Computed values

1. Mg$_2$Be$_3$STe$_4$ (R3m, No. 160): HSE06 calculated band gap E$_g$ 2.1 eV
2. Ca$_4$Co$_4$BCSi$_2$ (C2/m, No. 12): HSE06 calculated band gap E$_g$ 0.0 eV